{"formula": "Ga2BrCl", "sg": "#38", "xc": "MS-PBEl", "remark": "doubtful: it includes the strain energy of another functional's geometry", "mixing enthalpy with respect to Cmcm GaCl and Cmcm GaBr [meV atom⁻¹]": -0.072}